Calculated properties

Cs3BP2 (C2/c) by HSEsol => theoretical minimum direct energy gap 2.50 eV, theoretical band gap with SOC 2.46 eV, volumetric mass density 3.67 g/cm^3 [lab value: Cs3BP2 (phase not stated): density = 3.548 g/cm³ (single crystal, calculated from X-ray cell)]
RbSrAu3 (Cmcm, no. 63), (010)-oriented surface by r²SCAN => E_vac − E_F 1.48 eV
Co2WAl (Fm-3m, no. 225) by r²SCAN => net magnetization 0.74 μB/atom
Nb4MoTe4 (I4/m), (110) surface, slab: large by RPBE => H adsorption energy (RPBE) 0.47 eV, ΔE_ads(OH) at the RPBE level -0.36 eV, ΔE(*H) − ΔE(*OH) (GGA-RPBE) 0.84 eV
Ge4TeSe3 (R3m), (11-20) surface by r²SCAN+rVV10 => γ_surf 0.41 J m⁻²
InGaI4 (Pnna), (120) surface by r²SCAN+rVV10 (remark: perhaps lowered by a distortion) => γ_surf 0.18 J m⁻²
Mg2ZrIn4 (I4/mmm, no. 139) by r²SCAN+rVV10 => mean atomic volume 23.8 Å³/atom
Hf3MnBe5 (P-62m, no. 189) by r²SCAN => volumetric mass density 8.56 g/cm^3, energy relative to the most stable decomposition products 97 meV per atom, energy of cohesion 4.69 eV/atom, DOS at E_F 0.31 per eV per atom
LiLa3SnTe3 (Pm-3m) by r²SCAN+rVV10 => bulk modulus B_0 49 GPa
Ti2GeSi3 (Pmmn, no. 59) by r²SCAN => E_f -0.49 eV/atom
Sc3CO2 (P63/mmc, no. 194) by r²SCAN => net magnetization 0.00 μB/atom
Pd3Te4 (C2/m, no. 12) by r²SCAN => net magnetization 0.00 μB/atom
Ni2Ga3 (P-3m1, no. 164), (10-10)-oriented surface, without spin polarization by r²SCAN => γ_surf 1.55 J m⁻²
Ba3Ta5O15 (P4/mbm, no. 127), neutral vacancy on the O sublattice by r²SCAN => total magnetic moment difference (cell with one vacancy minus perfect cell) 0.00 Bohr magnetons
La4Cu2O4(SO4)Se2 (Ccce, no. 68) by HSEsol => mean atomic volume 15.5 Å³/atom
Ca2CuO2Br (R-3m, no. 166) by HSE => E_f -2.21 eV/atom
hafnium zirconate (HfZrO4) (P21, no. 4), (102)-oriented surface by the study of adsorption in HSE06 (starting from r²SCAN's structures) => E_ads(F) from HSE06 0.85 eV
Li2Sr3Mg2Al2N6 (Cm, no. 8) by HSE => theoretical bandgap energy 3.14 eV
NaCaHO (Cm, no. 8) by derived from HSE06, and from the study of self-trapping (r²SCAN+rVV10, with the carrier's self-interaction removed), with any spin-orbit correction => theoretical band gap (including any spin-orbit correction) minus the self-trapped hole level depth 3.17 eV
Sc5AgPb3 (P63/mcm, no. 193) by r²SCAN => mean atomic volume 23.1 Å³/atom
CsLiSn2 (P-1, no. 2) by r²SCAN+rVV10 => volumetric mass density 4.40 g/cm^3, energy relative to the most stable decomposition products 58 meV per atom, energy of cohesion 2.68 eV/atom
ZrGa2Al (P4/mmm, no. 123) by r²SCAN => mean atomic volume 17.0 Å³/atom
Mn3C2 (R-3c, no. 167) by r²SCAN => mean atomic volume 9.5 Å³/atom
Fe6Sb3As (P63/m) by r²SCAN => volumetric mass density 7.39 g/cm^3, energy relative to the most stable decomposition products 121 meV per atom, energy of cohesion 3.76 eV/atom, DOS at E_F 0.58 per eV per atom
MgCdTe2 (P-4m2, no. 115), (001)-oriented surface by r²SCAN+rVV10 => γ_surf 0.46 J m⁻²
Cu2MgSiSe3S (Cm, no. 8) by HSE => E_f -0.73 eV/atom
Ga3CrO6 (Amm2) by r²SCAN+U (remark: with most of the surface rearranged) => fraction of the Wulff shape covered by the predominant {hkl} family 54 %, elongation of the equilibrium crystal habit 1
Sn(PO4)F (C2/c, no. 15), (11-2)-oriented surface by r²SCAN => γ_surf 0.88 J m⁻²
germanium(II) telluride (GeTe) (I4/mmm, no. 139) by GGA-PBEsol => net magnetization 0.00 μB/atom
BaPdO3 (P63/mmc, no. 194) by r²SCAN => bulk modulus B_0 116 GPa
A15 Mo3Ir, slab: large by RPBE => O adsorption energy (RPBE) -1.53 eV
copper metagermanate (CuGeO3) (P21/m, no. 11) by HSE06, on the structure from r²SCAN+U+rVV10 => ion-clamped dielectric constant from the HSE06 hybrid functional 3.52 [lab value: CuGeO3 (Pmma): electronic permittivity = 3 (along y)]